{"compound": "amorphous SiO2 layer between (001)-oriented TaN electrodes with an additional 4.0 oxygen atoms per square nanometre", "system": "N atom (bonded to 5 Ta at 2.03 to 2.17 Å; 3.2 Å from the defect's centre; 2.7 Å into the electrode from the electrode's outer plane) at interstitial O (3.3 Å into the electrode from the electrode's outer plane) in a stack", "method": "PBEsol ΔSCF on r2SCAN geometries", "remark": "atoms' shifts narrowly missed their lab check; one small model of the interface; includes a wider rearrangement of the stack", "E_B(N 1s, with defect) − E_B(N 1s, same atom without defect) [eV]": -1.28, "initial-state contribution to the N 1s core-level shift relative to the same atom without the defect [eV]": -1.34, "final-state (screening) contribution to the N 1s binding energy shift relative to the same atom in the defect-free structure [eV]": 0.06}
{"compound": "fully dehydroxylated α-quartz SiO2(0001) face with surface siloxane bridges", "system": "N atom (in C9H24HfN3; bonded to 2 C and Hf; one of 3 alike) of the adsorbed product of the step Hf(NEtMe)4 → Hf(NEtMe)3* + NEtMe*, adsorbed at a surface density of 0.70 × 10¹⁴ per cm²", "method": "HSE06 ΔSCF on r2SCAN+rVV10 geometries", "remark": "not checked against measurements; the product may have lower forms", "N 1s BE shift with respect to N attached to 2 C and one Hf in gas-phase tetrakis(ethylmethylamino)hafnium [eV]": 0.26}
{"compound": "bare AlN (10-10) substrate", "system": "surface N atom (bonded to 3 Al, and to Ru of the adsorbate; level with the adsorbate-free surface's top heavy atom; one of 2 alike) beside adsorbed RuCp2 (with a ligand detached from its metal), adsorbed at a surface density of 1.08 × 10¹⁴ per cm²", "method": "r2SCAN ΔSCF on r2SCAN+rVV10 geometries", "remark": "its lab check passed, but had no case like this; partly dissociated, with a bond stretched by over 18%", "N 1s CLS relative to the substrate component [eV]": -0.32, "N 1s BE shift from the substrate line (initial-state part only) [eV]": 0.01, "final-state relaxation term in BE(N 1s) − BE(substrate N 1s) [eV]": -0.33}
{"compound": "Si3N4/Si(001)", "system": "N atom (bonded to 1 H at 1.01 Å and 2 Si at 1.72 to 1.74 Å; bonded to the added H; 4.5 Å into the amorphous Si3N4 from the interface) at interstitial H (charge +1; 4.2 Å into the amorphous Si3N4 from the interface) in a stack", "method": "r2SCAN ΔSCF on HSE06 geometries", "remark": "atoms' shifts narrowly missed their lab check; one small model of the interface", "N 1s binding energy shift relative to the average inside the defect-free amorphous Si3N4 [eV]": 0.73}
{"compound": "clean (001) face of HfO2 in the monoclinic phase", "system": "N atom (in C6H16NSi; bonded to 2 C and Si) of reacted SiH3(NiPr2) (split into C6H16NSi (on Hf and O) and H (on Hf)), adsorbed at a surface density of 0.95 × 10¹⁴ per cm²", "method": "r2SCAN ΔSCF on r2SCAN+rVV10 geometries", "remark": "not checked against measurements; the surface is metastable, as it has a lower form; other products may be lower", "N 1s XPS chemical shift vs. the N atom bonded to 2 C and Si in the free SiH3(NiPr2) molecule [eV]": 0.15, "ΔE_IS(N 1s) vs. N bonded to 2 C and Si in gaseous SiH3(NiPr2) [eV]": 1.21, "final-state relaxation contribution to the N 1s BE shift with respect to the N atom bonded to 2 C and Si in the gas-phase SiH3(NiPr2) molecule [eV]": -1.06}
{"compound": "Si3N4/GaN stack with interfaces on the polar GaN faces", "system": "N atom (bonded to 3 Si at 1.68 to 1.81 Å; 2.8 Å from the defect's centre; 5.1 Å into the amorphous Si3N4 from the interface at the Ga face (0001) of GaN) at an N dangling bond (backed by two Si) (charge -1; 3.2 Å into the amorphous Si3N4 from the interface at the Ga face (0001) of GaN) in a stack", "method": "HSE06 ΔSCF", "remark": "atoms' shifts narrowly missed their lab check; one small model of the interface; the defect has rebonded away from its first site", "E_B(N 1s, with defect) − E_B(N 1s, same atom without defect) [eV]": -0.30}
{"compound": "0.25 ML O(hcp)/Ru(0001)-(2×2)", "system": "N atom (bonded to 2 C and Si, and to Ru of the surface) of intact adsorbed SiH2(NEt2)2, adsorbed at a surface density of 0.57 × 10¹⁴ per cm²", "method": "PBEsol ΔSCF on r2SCAN+rVV10 geometries", "remark": "not checked against measurements; partly dissociated, with a bond stretched by over 18%; at best metastable, as a reacted form is lower; a bond of the surface opens", "core-level N 1s binding-energy shift (relative to N bonded to 2 C and Si in gaseous SiH2(NEt2)2, after adding the adsorbate-free surface's work function) [eV]": 0.30}
{"compound": "pristine CoSi2(111) terminated by a complete Si–Co–Si triple layer", "system": "N atom (bonded to H, N and C) of intact adsorbed benzotriazole, adsorbed at a surface density of 0.91 × 10¹⁴ per cm²", "method": "r2SCAN ΔSCF on r2SCAN+rVV10 geometries", "remark": "not checked against measurements", "core-level N 1s binding-energy shift (relative to N bonded to H, C and N in gaseous benzotriazole, after adding the adsorbate-free surface's work function) [eV]": -0.43, "initial-state part of the N 1s shift (relative to N bonded to H, C and N in gaseous benzotriazole, after adding the adsorbate-free surface's work function) [eV]": 2.39, "final-state (screening) part of the N 1s shift (relative to N bonded to H, C and N in gaseous benzotriazole, after adding the adsorbate-free surface's work function) [eV]": -2.82}
{"compound": "Si(100)-p(2×2) (clean, buckled dimers)", "system": "N atom (bonded to 2 C and Ta, and to Si of the surface; N-C 1.49 to 1.50 Å, N-Ta 2.18 Å, N-surface Si 2.00 Å) of intact adsorbed Ta(NMe2)5, adsorbed at a surface density of 0.85 × 10¹⁴ per cm²", "method": "HSE06 ΔSCF on r2SCAN+rVV10 geometries", "remark": "not checked against measurements; partly dissociated, with a bond stretched by over 18%; at best metastable, as a reacted form is lower", "core-level N 1s binding-energy shift relative to N bonded to 2 C and Ta in gaseous Ta(NMe2)5, a mean over 5 such atoms [eV]": 2.64}
{"compound": "SiO2/GaN stack with interfaces on the polar GaN faces", "system": "N atom (bonded to 3 Ga at 1.87 to 1.94 Å and 1 Ge at 2.03 Å; bonded to the added Ge; 1.6 Å into the GaN from the interface at the Ga face (0001) of GaN) at a Ga dangling bond (backed by three N) with Ge in place of the Ga (charge 0; 0.4 Å into the GaN from the interface at the Ga face (0001) of GaN) in a stack", "method": "PBEsol ΔSCF on HSE06 geometries", "remark": "atoms' shifts narrowly missed their lab check; one small model of the interface", "E_B(N 1s, with defect) − E_B(N 1s, same atom without defect) [eV]": -0.06, "initial-state contribution to the N 1s core-level shift relative to the same atom without the defect [eV]": 0.09, "final-state (screening) contribution to the N 1s binding energy shift relative to the same atom in the defect-free structure [eV]": -0.15}
{"compound": "a-InGaZnO4 (6.9 OH/nm²)", "system": "N atom (in C6H17HfN2O; bonded to 2 C and Hf) of the adsorbed product of the step O-Hf(NEtMe)3* + H2O → O-Hf(NEtMe)2(OH)* + HNEtMe (earlier: Hf(NEtMe)4 binds at O-H and loses NEtMe as HNEtMe), adsorbed at a surface density of 0.86 × 10¹⁴ per cm²", "method": "PBEsol ΔSCF on r2SCAN+rVV10 geometries", "remark": "not checked against measurements; one small patch, and a learned potential made the glass; the surface is metastable, as it has a lower form; the product may have lower forms", "N 1s BE shift with respect to N attached to 2 C and one Hf in gas-phase tetrakis(ethylmethylamino)hafnium [eV]": -0.98}
{"compound": "bare TiN (100) substrate", "system": "N atom (bonded to 2 C and Si, and to Ti of the surface) of intact adsorbed SiH3(NMe2), adsorbed at a surface density of 0.86 × 10¹⁴ per cm²", "method": "r2SCAN ΔSCF on r2SCAN+rVV10 geometries", "remark": "not checked against measurements; the hole is probably overscreened in this small cell", "core-level N 1s binding-energy shift (relative to N bonded to 2 C and Si in gaseous SiH3(NMe2), after adding the adsorbate-free surface's work function) [eV]": -1.78, "final-state (screening) part of the N 1s shift (relative to N bonded to 2 C and Si in gaseous SiH3(NMe2), after adding the adsorbate-free surface's work function) [eV]": -2.43}
{"compound": "Ge(100)-(2×1) with one OH and one H coadsorbed on each dimer in a non-alternating arrangement along the row", "system": "N atom (in C9H17N2Zr; bonded to 2 C and Zr; accepting an H bond from O; one of 2 alike) of the adsorbed product of the step O-H* + ZrCp(NMe2)3 → O-Zr(C5H5)(NMe2)2* + HNMe2, adsorbed at a surface density of 0.78 × 10¹⁴ per cm²", "method": "r2SCAN ΔSCF on r2SCAN+rVV10 geometries", "remark": "not checked against measurements; the product may have lower forms", "N 1s chemical shift relative to N bonded to 2 C and Zr in gaseous cyclopentadienyltris(dimethylamido)zirconium, averaged over 3 such atoms [eV]": -0.46, "initial-state part of the N 1s shift (relative to N bonded to 2 C and Zr in gaseous ZrCp(NMe2)3, a mean over 3 such atoms) [eV]": 0.65, "final-state (screening) part of the N 1s shift (relative to N bonded to 2 C and Zr in gaseous ZrCp(NMe2)3, a mean over 3 such atoms) [eV]": -1.11}
{"compound": "bare NiSi(010), in the setting Pnma, whose b is the shortest axis", "system": "N atom (bonded to 2 C and Ta) of intact adsorbed Ta(NtBu)(NEt2)3, coverage 0.44 per nm²", "method": "r2SCAN ΔSCF on r2SCAN+rVV10 geometries", "remark": "not checked against measurements; the thin slab distorts; the surface is metastable, as it has a lower form", "core-level N 1s binding-energy shift (relative to N bonded to 2 C and Ta in gaseous Ta(NtBu)(NEt2)3, after adding the adsorbate-free surface's work function) [eV]": 0.49, "initial-state part of the N 1s shift (relative to N bonded to 2 C and Ta in gaseous Ta(NtBu)(NEt2)3, after adding the adsorbate-free surface's work function) [eV]": 1.99, "final-state (screening) part of the N 1s shift (relative to N bonded to 2 C and Ta in gaseous Ta(NtBu)(NEt2)3, after adding the adsorbate-free surface's work function) [eV]": -1.50}
{"compound": "wurtzite GaN", "space_group": "P63mc", "system": "Al on Ga's site next to Zn on Ga's site, charge -1, atom: N with 1 Al at 1.85 Å, 2 Ga at 1.91 to 1.92 Å and 1 Zn at 2.03 Å, 1.9 Å from the defect", "method": "r2SCAN ΔSCF", "remark": "such values missed their lab check", "ΔBE(N 1s) vs. defect-free bulk [eV]": -0.98, "initial-state term of ΔE_B(N 1s) (defective minus perfect crystal) [eV]": -1.12, "core-hole screening component of the nitrogen 1s XPS chemical shift vs. the defect-free crystal [eV]": 0.14}
{"compound": "bare anatase TiO2(101)", "system": "N atom (bonded to 2 N, and to Ti of the surface) of intact adsorbed benzotriazole, coverage 0.86 per nm²", "method": "PBEsol ΔSCF on r2SCAN+rVV10 geometries", "remark": "not checked against measurements", "core-level N 1s binding-energy shift (relative to N bonded to 2 N in gaseous benzotriazole) [eV]": -0.01}
{"compound": "bare W(110) surface", "system": "N atom (in C8H24N4Ta; bonded to 2 C and Ta) of reacted Ta(NMe2)5 (split into C8H24N4Ta (on W) and C2H6N (on W)), adsorbed at a surface density of 0.88 × 10¹⁴ per cm²", "method": "PBEsol ΔSCF on r2SCAN+rVV10 geometries", "remark": "not checked against measurements; other products may be lower; the hole is probably overscreened in this small cell; a charge-transfer final state, so the main line may lie higher", "core-level N 1s binding-energy shift (relative to N bonded to 2 C and Ta in gaseous Ta(NMe2)5, a mean over 5 such atoms, after adding the adsorbate-free surface's work function) [eV]": 0.10}
{"compound": "bare Cu(111) surface", "system": "N atom (bonded to 2 C and Si) of intact adsorbed SiH2(NMe2)2, adsorbed at a surface density of 1.14 × 10¹⁴ per cm²", "method": "r2SCAN ΔSCF on r2SCAN+rVV10 geometries", "remark": "not checked against measurements; the hole is probably overscreened in this small cell", "core-level N 1s binding-energy shift (relative to N bonded to 2 C and Si in gaseous SiH2(NMe2)2, after adding the adsorbate-free surface's work function) [eV]": -0.47, "final-state (screening) part of the N 1s shift (relative to N bonded to 2 C and Si in gaseous SiH2(NMe2)2, after adding the adsorbate-free surface's work function) [eV]": -2.15}
{"compound": "Al2O3/GaN(0001)", "system": "N atom (bonded to 3 Ga at 1.84 to 1.85 Å; 2.1 Å from the defect's centre; 6.1 Å into the GaN from the interface at the N face (000-1) of GaN) at a Ga vacancy (charge -3; 6.1 Å into the GaN from the interface at the Ga face (0001) of GaN) in a stack", "method": "r2SCAN ΔSCF on HSE06 geometries", "remark": "atoms' shifts narrowly missed their lab check; one small model of the interface; the glass has partly ordered", "N 1s XPS peak shift towards higher binding energy from the mean peak position inside defect-free GaN [eV]": -2.35}
{"compound": "Ir(111) with a quarter monolayer of O adsorbed at fcc hollows in a (2×2) pattern", "system": "N atom (in C10H28N5Ta; bonded to 2 C and Ta; N-C 1.45 to 1.46 Å, N-Ta 2.01 Å; one of 3 alike) of reacted Ta(NMe2)5 (split into C10H28N5Ta (on Ir and O) and 2 × H (on Ir)), adsorbed at a surface density of 0.98 × 10¹⁴ per cm²", "method": "PBEsol ΔSCF on r2SCAN+rVV10 geometries", "remark": "not checked against measurements; other products may be lower", "core-level N 1s binding-energy shift (relative to N bonded to 2 C and Ta in gaseous Ta(NMe2)5, a mean over 5 such atoms, after adding the adsorbate-free surface's work function) [eV]": 0.63}
{"compound": "bare Ti(0001)", "system": "N atom (in NH2; bonded to 2 H, and to 3 Ti of the surface) of the adsorbed product of the step NH3 → NH2* + H* (NH3 dissociates at a bond to H), coverage 0.84 per nm²", "method": "r2SCAN ΔSCF on r2SCAN+rVV10 geometries", "remark": "not checked against measurements; the product may have lower forms", "E_B(N 1s) + Φ(adsorbate-free surface) − E_B(N 1s of N bonded to 3 H in gas-phase NH3) [eV]": -2.47, "N 1s binding-energy shift excluding final-state relaxation, with the pre-adsorption surface work function added (reference: N bonded to 3 H in gas-phase NH3) [eV]": 1.97, "final-state (FS) term of the N 1s CLS (ref. N bound to 3 H in NH3 gas, adsorbate-free surface WF added) [eV]": -4.44}
{"compound": "zinc-blende GaP", "space_group": "F-43m", "system": "N on P's site next to interstitial H, charge -1, atom: N with 4 Ga at 1.99 to 2.09 Å, part of the defect", "method": "HSE06 ΔSCF on r2SCAN geometries", "remark": "such values missed their lab check; one k-point can split like atoms by about 0.3 eV", "N 1s binding energy minus that of nitrogen substituting for phosphorus in charge state 0 [eV]": -0.79}
{"compound": "cubic Y2O3", "space_group": "Ia-3", "system": "nearest-neighbor Ge_Y–N_O pair, charge -2, on the Y site with 6 O at 2.28 Å, atom: N with 1 Ge at 1.86 Å and 3 Y at 2.28 to 2.36 Å, part of the defect", "method": "HSE06 ΔSCF on r2SCAN geometries", "remark": "such values missed their lab check", "N 1s binding energy minus that of nitrogen substituting for oxygen in charge state -1 [eV]": 0.65}
{"compound": "a-Al2O3 (7.2 OH/nm²)", "system": "N atom (bonded to 2 C and Zr, and to Al of the surface) of intact adsorbed ZrCp(NMe2)3, adsorbed at a surface density of 0.45 × 10¹⁴ per cm²", "method": "r2SCAN ΔSCF on r2SCAN+rVV10 geometries", "remark": "not checked against measurements; one small patch, and a learned potential made the glass; the surface is metastable, as it has a lower form; at best metastable, as a reacted form is lower; a bond of the surface opens", "N 1s chemical shift relative to N bonded to 2 C and Zr in gaseous cyclopentadienyltris(dimethylamido)zirconium, averaged over 3 such atoms [eV]": 0.78, "initial-state part of the N 1s shift (relative to N bonded to 2 C and Zr in gaseous ZrCp(NMe2)3, a mean over 3 such atoms) [eV]": 1.31, "final-state (screening) part of the N 1s shift (relative to N bonded to 2 C and Zr in gaseous ZrCp(NMe2)3, a mean over 3 such atoms) [eV]": -0.53}
{"compound": "clean (0001) surface of β-Si3N4", "system": "N atom (in C8H21N2Si; bonded to 2 C and Si, and to Si of the surface) of reacted SiH2(NEt2)2 (split into C8H21N2Si (on N and Si) and H (on Si)), adsorbed at a surface density of 0.67 × 10¹⁴ per cm²", "method": "PBEsol ΔSCF on r2SCAN+rVV10 geometries", "remark": "not checked against measurements; the surface is metastable, as it has a lower form; other products may be lower", "N 1s CLS relative to N bonded to 2 C and one Si in free bis(diethylamino)silane [eV]": 2.29}
{"compound": "bare Co(0001) surface", "system": "N atom (bonded to 3 Co of the surface) of adsorbed atomic N, adsorbed at a surface density of 1.19 × 10¹⁴ per cm²", "method": "PBEsol ΔSCF on r2SCAN+rVV10 geometries", "remark": "not checked against measurements", "E_B(N 1s) + Φ(adsorbate-free surface) − E_B(N 1s of N bonded to 3 H in gas-phase NH3) [eV]": -3.65}
{"compound": "cubic BN", "space_group": "F-43m", "system": "B_N defect, charge +4, atom: N with 5 B at 1.53 to 1.80 Å, 1.6 Å from the defect", "method": "r2SCAN ΔSCF", "remark": "such values missed their lab check", "ΔBE(N 1s) vs. defect-free bulk [eV]": 3.59, "initial-state term of ΔE_B(N 1s) (defective minus perfect crystal) [eV]": 3.98, "core-hole screening component of the nitrogen 1s XPS chemical shift vs. the defect-free crystal [eV]": -0.39}
{"compound": "hydroxylated m-ZrO2(-111) at a bridging OH coverage of 4.5 nm⁻²", "system": "N atom (in C11H24HfN3; bonded to H, 2 C and Hf; donating an H bond to O) of reacted HfCp(NMe2)3 (turned into C11H24HfN3 (with H from the slab, on O)), adsorbed at a surface density of 0.75 × 10¹⁴ per cm²", "method": "PBEsol ΔSCF on r2SCAN+rVV10 geometries", "remark": "not checked against measurements; other products may be lower", "N 1s binding-energy shift relative to gas-phase HfCp(NMe2)3 (N bonded to 2 C and Hf), averaged over 3 atoms of this kind [eV]": 0.91}
{"compound": "Si2N2O on Si(001)", "system": "N atom (bonded to 1 H at 1.03 Å and 3 Si at 1.83 to 1.93 Å; 4.6 Å from the defect's centre; 4.7 Å into the amorphous Si2N2O from the other interface) at an O vacancy (charge +2; 2.8 Å into the amorphous Si2N2O from the interface) in a stack", "method": "PBEsol ΔSCF on HSE06 geometries", "remark": "atoms' shifts narrowly missed their lab check; one small model of the interface", "N 1s binding energy shift relative to the average inside the defect-free amorphous Si2N2O [eV]": 2.85, "N 1s initial-state shift with respect to the average binding energy in the interior of the amorphous Si2N2O without the defect [eV]": 2.79, "final-state contribution to the N 1s core-level shift relative to the mean line inside defect-free amorphous Si2N2O [eV]": 0.06}
{"compound": "bare MgO (100) substrate", "system": "N atom (bonded to 2 C and Si, and to Mg of the surface) of intact adsorbed SiH3(NMe2), adsorbed at a surface density of 0.71 × 10¹⁴ per cm²", "method": "r2SCAN ΔSCF on r2SCAN+rVV10 geometries", "remark": "not checked against measurements", "core-level N 1s binding-energy shift (relative to N bonded to 2 C and Si in gaseous SiH3(NMe2)) [eV]": -1.30, "initial-state part of the N 1s shift (relative to N bonded to 2 C and Si in gaseous SiH3(NMe2)) [eV]": -0.02, "final-state (screening) part of the N 1s shift (relative to N bonded to 2 C and Si in gaseous SiH3(NMe2)) [eV]": -1.28}
{"compound": "bare Al(111)", "system": "N atom (bonded to 3 Al of the surface) of reacted NO (split into N (on Al) and O (on Al)), coverage 0.91 per nm²", "method": "RPBE ΔSCF on r2SCAN+rVV10 geometries", "remark": "not checked against measurements; other products may be lower", "E_B(N 1s) + Φ(adsorbate-free surface) − E_B(N 1s of N bonded to 3 H in gas-phase NH3) [eV]": -5.95}
{"compound": "bare Rh(111) surface", "system": "N atom (in C4H10NSi; bonded to 2 C and Si) of reacted SiH3(NEt2) (split into C4H10NSi (on Rh) and 3 × H (on Rh)), adsorbed at a surface density of 1.01 × 10¹⁴ per cm²", "method": "PBEsol ΔSCF on r2SCAN+rVV10 geometries", "remark": "not checked against measurements; other products may be lower", "core-level N 1s binding-energy shift (relative to N bonded to 2 C and Si in gaseous SiH3(NEt2), after adding the adsorbate-free surface's work function) [eV]": -0.65}